Computed values

α′-Ag$_3$In (space group Pm$\bar{3}$m, No. 221)
functional: DFT (LDA)
remark: doubtful
density of states within about 0.4 eV of the Fermi level: 0.324 states/eV per atom

Fe$_3$Pt$_4$Ni$_5$ (space group P2/m, No. 10), neutral vacant Pt site (Va$_{\mathrm{Pt}}$), 24 atoms per supercell
functional: DFT-PBEsol
density of states within about 0.4 eV of the Fermi level: 0.935 states/eV per atom
spin polarisation near the Fermi level: -47.63 %
net spin moment of the cell: 27.48 μB
largest spin moment on one atom: 3.069 μB